Computed values

cubic La$_{5}$Ru$_{3}$Al$_{2}$ (I2$_{1}$3), single tin impurity atom / r2SCAN (remark: it replaces Al) / heat of solution at saturation: 0.41 eV / change of volume: 7.0 Å³ per solute atom
orthorhombic V$_{2}$B$_{3}$ (Cmcm), single aluminum impurity atom / r2SCAN (remark: it replaces V) / heat of solution at saturation: 0.52 eV / change of volume: 0.9 Å³ per solute atom
L12 FeNi3 (Pm-3m), dilute Sn solute / r2SCAN (remark: it replaces Fe) / heat of solution at saturation: 0.49 eV / change of volume: 7.4 Å³ per solute atom
tetragonal PrRhIn$_{5}$ (P4/mmm), single chromium impurity atom / r2SCAN (remark: it replaces Rh; 4f moments left out) / heat of solution at saturation: 0.38 eV / change of volume: 7.7 Å³ per solute atom / solute moment: 3.4 μB
hexagonal Ti$_{5}$Si$_{3}$ (P6$_{3}$/mcm), single strontium impurity atom / r2SCAN (remark: it replaces Ti) / heat of solution at saturation: 3.05 eV / change of volume: 16.3 Å³ per solute atom
TaW7 (Im-3m), dilute Ba solute / r2SCAN (remark: it replaces W) / heat of solution at saturation: 7.39 eV / change of volume: 8.0 Å³ per solute atom
LaRhSn2 (Cmcm), dilute Mn solute / r2SCAN (remark: it replaces Rh) / heat of solution at saturation: 0.48 eV / change of volume: 4.5 Å³ per solute atom / solute moment: 3.7 μB
cubic YB$_{6}$ (Pm$\bar{3}$m), single silicon impurity atom / r2SCAN (remark: it replaces Y) / heat of solution at saturation: 2.43 eV / change of volume: 5.5 Å³ per solute atom
cubic Cu$_{3}$AsS$_{4}$ (P$\bar{4}$3m), single nickel impurity atom / r2SCAN (remark: it replaces As) / heat of solution at saturation: 0.07 eV / change of volume: -10.0 Å³ per solute atom / solute moment: 0.9 μB
Mg17Al12 (I-43m), dilute Sc solute / r2SCAN (remark: it replaces Mg) / heat of solution at saturation: 0.52 eV / change of volume: -3.8 Å³ per solute atom
fluorite-type CoSi2 (Fm-3m), dilute Se solute / r2SCAN (remark: it replaces Si) / heat of solution at saturation: 1.76 eV / change of volume: 4.4 Å³ per solute atom
cubic Hf$_{3}$Zn$_{3}$N (Fd$\bar{3}$m), single selenium impurity atom / r2SCAN (remark: it replaces Zn) / heat of solution at saturation: 1.94 eV / change of volume: 6.1 Å³ per solute atom
NiPd3Si4 (P21/m), dilute B solute on Si's site / r2SCAN / heat of solution at saturation: 1.47 eV / change of volume: -5.9 Å³ per solute atom
Mo2C (Pbcn), dilute Zr solute on Mo's site / r2SCAN / heat of solution at saturation: 0.67 eV / change of volume: 5.1 Å³ per solute atom
Ru7IrO16 (Immm), dilute N solute on O's site / r2SCAN / heat of solution at saturation: 0.97 eV / change of volume: 0.2 Å³ per solute atom
E-phase TiNiSi, single tin impurity atom / r2SCAN (remark: it replaces Si) / heat of solution at saturation: 1.28 eV / change of volume: 10.4 Å³ per solute atom
CaF2-type NiSi$_{2}$, single antimony impurity atom / r2SCAN (remark: it replaces Si) / heat of solution at saturation: 1.98 eV / change of volume: 14.4 Å³ per solute atom
florenskyite (TiFeP), single silicon impurity atom / r2SCAN (remark: it replaces P) / heat of solution at saturation: -0.07 eV / change of volume: 2.4 Å³ per solute atom
L10 FePd (P4/mmm), dilute Cu solute / r2SCAN (remark: it replaces Fe) / heat of solution at saturation: 0.22 eV / change of volume: -0.4 Å³ per solute atom
tetragonal Zr$_{5}$Te$_{4}$ (I4/m), single manganese impurity atom / r2SCAN (remark: it replaces Zr) / heat of solution at saturation: 0.92 eV / change of volume: -5.4 Å³ per solute atom / solute moment: 4.0 μB
rhombohedral ZrAl$_{8}$C$_{7}$ (R$\bar{3}$m), single copper impurity atom / r2SCAN (remark: it replaces Al) / heat of solution at saturation: 2.68 eV / change of volume: -0.3 Å³ per solute atom
orthorhombic CaAuIn$_{2}$ (Cmcm), single aluminum impurity atom / r2SCAN (remark: it replaces In) / heat of solution at saturation: 0.20 eV / change of volume: -6.4 Å³ per solute atom
orthorhombic Cu$_{3}$Al (Pmmn), single bismuth impurity atom / r2SCAN (remark: it replaces Al) / heat of solution at saturation: 1.85 eV / change of volume: 14.4 Å³ per solute atom
rhombohedral SrSn$_{3}$ (R$\bar{3}$m), single manganese impurity atom / r2SCAN (remark: it replaces Sn) / heat of solution at saturation: 0.78 eV / change of volume: -1.9 Å³ per solute atom / solute moment: 4.3 μB